Computed values

r²SCAN predicts that GB diffusion of Hf in the Σ5 (310)[001] symmetric tilt GB of fcc Cu (remark: this method missed its lab check; may depend on the cell's width) has an energy barrier for Hf interstitial or interstitialcy migration along [001] of 1.76 eV and an energy barrier for Hf interstitial or interstitialcy migration along [1-30] of 1.95 eV.